crystal	symmetry	case	theory	remark	mean electron effective mass [electron masses]
Ag2CdZn3Ga2S8	P1	+3% uniaxial strain along [010], other dimensions held	r2SCAN meta-GGA	-	0.18
aluminum gallium vanadium oxide (AlGaV₂O₈)	Cm	on the lattice of AlGaNb2O8	DFT (PBEsol)	doubtful	2.96
lutetium tantalate (LuTaO₄)	Cmc2₁	+3% uniaxial strain along [001], other dimensions held	LAK	-	1.67
yttrium scandium aluminum nitride (YSc₂Al₂N₅)	C2/m	+1% biaxial strain in the (001) plane	r2SCAN meta-GGA	-	0.42
Ba₂CPNIBr	Pm	-	vdW-DF-C09	doubtful	2.66
rubidium barium zinc sulfide (Rb₂BaZn₂S₄)	P1̄	P-1 order with 50% unlike pairs	DFT (PBEsol)	-	0.28
SiGeO4	I-4	+1.8% shear strain between [100] and [001]	LMBJ	-	0.75
CdBH5	C2/c	-	DFT (PBEsol)	-	0.54
SrTaNO2	Pmc21	+2% uniaxial strain along [010]	TPSS	-	0.56
Ca₄AsS₂Cl	I4/mmm	-	r2SCAN meta-GGA	doubtful	0.43
yttrium(III) selenide (Y₂Se₃)	R3̄	-	DFT (PBEsol)	-	0.75
cadmium aluminate (CdAl₂O₄)	P4̄2m	-	TM	-	0.34